Simulation summary

H at the Σ5 (001) twist boundary in face-centred cubic Cu, solute concentration at the boundary of 1 atom/0.64 nm²; r2SCAN (remark: not checked against measurements); ΔE_seg,FS of an interstitial solute from bulk Cu, no solute repositioning after cleavage (negative if bound): -0.56 eV